rhombohedral Al5Ni2 [R-3m, no. 166], (11-20) facet, thickness t = 5.7 Å by PET-OMat-S (machine-learned potential) → surface energy σ 1.3 J m⁻²
corundum-type indium oxide, (10-11) facet, thickness t = 9.1 Å by GGA-PBEsol → conduction band minimum below the vacuum level 5.6 eV [lab value: In2O3 (Ia-3): electron affinity = 4.3 eV]
ReCoB [Pnma], (100) surface, 11.1 Å film by GGA-PBEsol → DOS within ~0.2 eV of EF 0.781 states/eV per atom
tetragonal AgKLi2F4 [I-4, no. 82] by PET-MAD-S 1.6 (machine-learned potential) → G_VRH 15.57 GPa, Hill Young's modulus EH 41.91 GPa, max. Γ phonon freq. (computed cell) 490.3 cm⁻¹, Voigt-Reuss-Hill Poisson ratio ν_VRH 0.346, speed of sound (longitudinal, polycrystalline) 4.206 km/s, aggregate shear-wave velocity VS 2.043 km/s
platinum diarsenide (PtAs2), (001) film, approx. thickness 11 Å, Sb instead of the outermost As by DFT-LDA → DOS within ~0.2 eV of EF 0.448 states/eV per atom
InGa4P2Sb3 [Imm2] by DFT-LDA → max. Γ phonon freq. (computed cell) 354.4 cm⁻¹, enthalpy of mixing ΔH_mix from the Imm2 end members In5P2Sb3 and Ga5P2Sb3 13.82 meV atom⁻¹
VZr [Pm-3m], neutral Zr vacancy, 32-atom cell by GGA-PBEsol → DOS within ~0.4 eV of EF 1.238 states/eV per atom, total spin magnetic moment of the cell 0.011 μ_B, maximum spin magnetic moment on a single atom 1.953 μ_B
tetragonal Al2SbAs [P-4m2, no. 115], P substitutional on As (P_As), site fraction 1/8 by GGA-PBEsol → a-axis lattice constant 4.173 angstrom, lattice parameter c 5.910 angstrom, mean distance between the dopant and its 4 nearest neighbours 2.424 angstrom, relative change in mean atomic volume -0.708 %
HgSnCO [R3m], (11-20) surface, 10.9 Å film by WC → conduction band minimum below the vacuum level 4.6 eV
2H-silver, Si at a substitutional site (Si_Ag), site fraction 1/36 by SCC-DFTB (tight binding) → DOS within ~0.4 eV of EF 0.348 states/eV per atom
CoNi3Si8 [Cmmm] by GGA-PBEsol → DOS within ~0.4 eV of EF 0.204 states/eV per atom
orthorhombic nickel germanide [Pnma, no. 62], (001) facet, thickness t = 8.6 Å by GGA-PBE → workfunction 4.5 eV
alpha-ferric oxide, (0001) facet, thickness t = 8.8 Å by GGA-PBEsol → DOS within ~0.2 eV of EF 0.776 states/eV per atom, spin polarisation of the electronic states near the Fermi level -96.89 %
monoclinic Sn2S3Se [Pm, no. 6], sheet, 3 monolayers by PBE+D3(BJ) → cleavage energy 0.3 J m⁻²
hexagonal niobium disulfide (NbS2) [P63/mmc, no. 194], Ta substitutional on Nb (Ta_Nb), site fraction 1/8 by PBE+D3(BJ) → a-axis lattice constant 3.303 angstrom, lattice parameter c 11.52 angstrom, mean distance between the dopant and its 6 nearest neighbours 2.461 angstrom, relative change in mean atomic volume 0.270 %
orthorhombic Ti2Zr2NbHfN6 [Amm2, no. 38] by GGA-PBEsol → calculated energy band gap 0.0 eV
MnFe2Co [P4mm], (110) surface, 3.9 Å film by GGA-PBEsol → surface energy σ 2.9 J m⁻²
monoclinic Nb3Ta3C4N2 [C2, no. 5] by GGA-PBE → formation energy -0.5 eV per atom
orthorhombic Ti2ZrHfN4 [Cmmm, no. 65], W substitutional on Hf (W_Hf), site fraction 1/4 by LAK → DOS within ~0.4 eV of EF 0.419 states/eV per atom
GaAlNAs [P3m1], (11-20) surface, 7.1 Å film by SevenNet-0 (machine-learned potential) → surface energy σ 0.2 J m⁻²
H-lanthanum borate, (010) facet, thickness t = 7.7 Å by DFT-LDA → conduction band minimum below the vacuum level 2.8 eV
monoclinic GeSi2N4 [Pm, no. 6], neutral N vacancy (V_N) (site 1 of 8), simulation box of 28 atoms by GGA-PBEsol (remark: doubtful: the moment doesn't fit the electron count, so bands are partly filled on this k-mesh) → total spin magnetic moment of the cell 0.599 μ_B, maximum spin magnetic moment on a single atom 0.047 μ_B
tetragonal sodium carbide (NaC) [I41/acd, no. 142], (110) facet, thickness t = 11.9 Å by GGA-PBEsol → mean NN distance 1.898 angstrom, z_max − z_min of the slab's atomic positions 10.46 angstrom, minimum distance between any two atoms 1.261 angstrom
monoclinic Pt3TiSSe7 [Pm, no. 6], Br substitutional on Se (Br_Se) (site 6 of 7), doped with 14.3% bromine by r2SCAN+D3(BJ) (remark: doubtful) → lattice parameter c 11.32 angstrom
trigonal Al3Cu2 [P-3m1, no. 164], (10-10) facet, thickness t = 14.4 Å by DFT-LDA → surface energy σ 1.7 J m⁻²
orthorhombic Al6CuNi3Co2 [Pmm2, no. 25] by GGA-PBEsol → average volume per atom 12 Å³/atom
orthorhombic ZnMnF4 [Cmmm, no. 65], neutral Mn vacancy (V_Mn), simulation box of 24 atoms by GGA-PBE → total spin magnetic moment of the cell 13 μ_B
tetragonal MnLaSi [P4/nmm, no. 129], (100) facet, thickness t = 8.0 Å by GGA-PBEsol → surface energy σ 1.3 J m⁻²
fluorite-type nickel disilicide, (111) facet, thickness t = 15.6 Å by GGA-PBE → workfunction 4.5 eV [lab value: NiSi2 (Fm-3m): work function = 5.03 eV]
rutile-type silica, (001) facet, thickness t = 8.1 Å by r2SCAN+D4 → ionisation energy 7.2 eV [lab value: SiO2 (amorphous): ionisation energy = 9.4 eV]
monoclinic AlBN2 [Cm, no. 8] by GGA-PBEsol → max. Γ phonon freq. (computed cell) 974.7 cm⁻¹
rhombohedral Pb8SeS3Te4 [R-3m, no. 166] by r2SCAN+rVV10 → calculated energy band gap 0.7 eV